BeCd2Se3 (Cc) was studied in PET-OMat-S (machine-learned potential), where its Hill-averaged shear modulus GH equals 22.91 GPa, its E_VRH equals 59.89 GPa, its isotropic Poisson ratio (VRH) equals 0.307, its aggregate compressional wave velocity VP equals 3.966 km/s, its polycrystalline transverse sound velocity equals 2.093 km/s and its Debye temperature from elastic constants equals 238.5 K.
Within LDA, Cs2MgSnTe4 (I-42m) is found to have a me* of 0.38 mₑ.